HfLaNO2 (I212121) | r²SCAN | formation energy: -3.11 eV/atom